formula & symmetry & system & method & calculated smallest direct gap [eV] \\
\hline
InGa$_4$PAs$_4$(11-20) surface & R3m, #160 & 4.0 Å slab & hybrid DFT (HSE06) & 2.474 \\